Compound & Symmetry & Case & Theory & Remark & Result \\
\hline
(0001)-oriented GaN with an otherwise H-terminated surface and one Si in place of the nearest top atom of the same kind that is not bound to the reacting site & - & reaction NH3(g) + CH3* → NH2* + CH4(g) (exchange with a surface group; the molecule's H atom bonds to the surface group's C atom, and the rest of the molecule stays on the surface) at a surface Ga atom, three-quarters of the surface atoms H-terminated, an adjacent Ga among them, A = 1.05 nm² per cell & r2SCAN+rVV10 & - & ΔE$_{ZPE}$ of the intrinsic activation barrier (adsorbed state → TS) -0.17 eV; zero-point correction to E$_{TS}$, with the separated reactants as the zero of energy -0.03 eV; change in zero-point energy on adsorption, before reaction 0.14 eV; ZPE(separated products) − ZPE(separated reactants) 0.04 eV \\
the reaction TaCp(CO)3* → TaCp(CO)2* + CO* on Si-terminated TaSi2(10-12) & - & - & harmonic transition-state theory on rev-vdW-DF2 & this method missed its lab check on barriers; the surface itself rearranges; the barrier may be far too high, as the path may not begin at the reactant's lowest pose; an earlier saddle may be higher & 200 °C forward rate constant, log10(k/s⁻¹) 4.1; 300 °C forward rate constant, log10(k/s⁻¹) 5.8; 400 °C forward rate constant, log10(k/s⁻¹) 6.9; log10 of the reverse rate constant in s⁻¹ at 300 °C, per site at unit coverages 0.3 \\
amorphous-phase Ga$_{2}$O$_{3}$ & - & Ga atom (bonded to 5 O; 3.72 Å from the defect) at interstitial H (charge -1; as H on metal; nearest metals Ga at 1.5 Å, Ga at 2.9 Å, Ga at 2.9 Å, Ga at 3.0 Å and Ga at 3.0 Å) & HSE06 on r2SCAN geometries & such values missed their lab check; a learned potential made the glass; usually not the lowest form at this charge; includes a lasting rearrangement of the glass & ⁷¹Ga NMR quadrupolar coupling parameter C_Q 13.4 MHz \\
Nb & Im$\bar{3}$m & suspended 0.57 nm diameter [111]-oriented nanowire, 4 atoms per period & PBEsol on rescaled r2SCAN geometries & - & DOS at E$_{F}$ 1.42 states/(eV atom) \\